F adatom defect in free-standing monolayer h-BN; r2SCAN+rVV10 (remark: not checked against measurements); binding energy of the free neutral atom to the sheet (positive if bound) 1.62 eV
1T-PtSe2 (monolayer, free-standing), defect: Pt adatom; r2SCAN+rVV10 (remark: not checked against measurements); binding energy of the free neutral atom to the sheet (positive if bound) 3.57 eV
S interstitial inside the layer of free-standing monolayer 2H-WS2; HSE06 hybrid DFT (remark: the same atoms are lower as another defect; not checked against measurements); binding energy of the free neutral atom to the sheet (positive if bound) -4.21 eV
interstitial Ni inside the layer in free-standing monolayer 2H-MoS2; r2SCAN+rVV10 (remark: the same atoms are lower as another defect; not checked against measurements); binding energy of the free neutral atom to the sheet (positive if bound) -1.68 eV
Fe interstitial inside the layer of free-standing monolayer 2H-WSe2; r2SCAN+rVV10 (remark: the same atoms are lower as another defect; not checked against measurements); binding energy of the free neutral atom to the sheet (positive if bound) 1.08 eV
substrate-free 1L-InSe with one adsorbed Na atom; HSE06 hybrid DFT (remark: depends on the cell's size; not checked against measurements); binding energy of the free neutral atom to the sheet (positive if bound) 1.32 eV
Na adsorbed on a freestanding phosphorene monolayer; rev-vdW-DF2 (remark: depends on the cell's size; not checked against measurements); binding energy of the free neutral atom to the sheet (positive if bound) 1.52 eV
isolated titanium adatom on an unsupported 2H-MoSe2 monolayer; rev-vdW-DF2 (remark: not checked against measurements); binding energy of the free neutral atom to the sheet (positive if bound) 3.47 eV
interstitial vanadium inside the layer in free-standing monolayer 2H-MoTe2; rev-vdW-DF2 (remark: not checked against measurements); binding energy of the free neutral atom to the sheet (positive if bound) 4.54 eV
Au adatom on the Se side of free-standing monolayer Janus 2H-WSSe; rev-vdW-DF2 (remark: its spin or shape changed in this method; not checked against measurements); binding energy of the free neutral atom to the sheet (positive if bound) 0.84 eV
an adatom of Cl on free-standing monolayer GeS (puckered); HSE06 hybrid DFT (remark: not checked against measurements); binding energy of the free neutral atom to the sheet (positive if bound) 1.83 eV
Ni interstitial within a freestanding 1T-SnS2 monolayer; rev-vdW-DF2 (remark: the same atoms are lower as another defect; not checked against measurements); binding energy of the free neutral atom to the sheet (positive if bound) 3.84 eV